Calculated properties

r2SCAN+rVV10 gives a gain peak (mostly the O-H stretch of OH bonded to Hf and Si) in the infrared difference spectrum (after less before, reacting groups only, field normal to the surface, 20 cm-1 line width) of the step Hf-O-H* + Hf(NMe2)4 → Hf-O-Hf(NMe2)3* + HNMe2 (earlier: HfCl4 binds at O-H and loses Cl as HCl, then H2O replaces the grafted group's Cl with OH, releasing HCl (three times)) on α-cristobalite SiO2(101) with a single-silanol density of 4.9 nm⁻² (cell area 1.6 nm²) (remark: not checked against measurements; the product may have lower forms) an IR intensity gained per cell (single-line equivalent at equal height) of 17 km/mol.